formula & symmetry & method & cell volume per atom [A^3/atom] \\
\hline
ordered NaBr$_{0.5}$Cl$_{0.5}$ & Cmmm, no. 65 & AM05 & 34.9 \\